Computed values

crystal, system, functional, mean length of its Ge-Ge bonds to the surface (before the kick) [Å]
bare (100) face of Ge with tilted dimers in p(2×2) periodicity, "recoil ejection of Ge from the surface, kick along the outward normal to the Ge atom, which has 4 Ge-Ge bonds to the surface and lies 1.62 Å below the highest atom, 1.28 nm² cell at 0 K", r2SCAN meta-GGA, 2.49